Calculated properties

According to r2SCAN, Ag2CuAl (space group Cm) has a ΔH_f of -0.04 eV atom⁻¹.